Task: estimate the r²SCAN+rVV10 result for orthorhombic BaAg4Se3 (space group Cmcm).
Answer: rigidity modulus 13 GPa and tensile modulus 37 GPa

Task: estimate the DFT (r2SCAN) result for orthorhombic CaAgGe2 (space group Pnma).
Answer: rigidity modulus 29 GPa and tensile modulus 75 GPa

Task: estimate the r²SCAN+D4 result for orthorhombic As2SO6 (space group P21212).
Answer: rigidity modulus 13 GPa and tensile modulus 34 GPa

Q: What does DFT (r2SCAN) give for TiIn3 (space group I4/mmm)?
A: The rigidity modulus is 47 GPa and the tensile modulus is 118 GPa.

Q: What does DFT (r2SCAN) give for orthorhombic TaMoB2 (space group Amm2)?
A: The rigidity modulus is 210 GPa and the tensile modulus is 514 GPa.

Q: What does DFT (r2SCAN) give for rhombohedral Ca4PdO6 (space group R-3c)?
A: The rigidity modulus is 61 GPa and the tensile modulus is 156 GPa.

Task: estimate the DFT (r2SCAN) result for monoclinic GePN3 (space group Cc).
Answer: rigidity modulus 93 GPa and tensile modulus 221 GPa

Q: What does DFT (r2SCAN) give for NaBiO3 (space group Pnma)?
A: The rigidity modulus is 69 GPa and the tensile modulus is 169 GPa.

Q: What does r²SCAN+rVV10 give for monoclinic CuCd2InSe4 (space group Cm)?
A: The rigidity modulus is 17 GPa and the tensile modulus is 47 GPa.

Q: What does r²SCAN+rVV10 give for monoclinic SrHfGeO5 (space group C2/c)?
A: The rigidity modulus is 40 GPa and the tensile modulus is 108 GPa.

Q: What does DFT (r2SCAN) give for T2-MgAl2C2?
A: The rigidity modulus is 101 GPa and the tensile modulus is 245 GPa.

Task: estimate the DFT (r2SCAN) result for orthorhombic NbPd7 (space group Cmmm).
Answer: rigidity modulus 77 GPa and tensile modulus 203 GPa

Measurements on B4C (phase not stated) find a shear modulus of 190 GPa (ceramic, 298 K, dense single-phase). Measurements on B4C (rhombohedral, R-3m) find a Young's modulus of 450 GPa (293 K).
Task: estimate the DFT (r2SCAN) result for monoclinic boron carbide (space group Cm).
Answer: rigidity modulus 212 GPa and tensile modulus 495 GPa

Q: What does DFT (r2SCAN) give for Ca3Ga3Al (space group Imm2)?
A: The rigidity modulus is 25 GPa and the tensile modulus is 60 GPa.

Task: estimate the r²SCAN+rVV10 result for triclinic Cs4In2S5 (space group P-1).
Answer: rigidity modulus 8 GPa and tensile modulus 21 GPa

Task: estimate the DFT (r2SCAN) result for orthorhombic NdGeH (space group Cmcm).
Answer: rigidity modulus 49 GPa and tensile modulus 122 GPa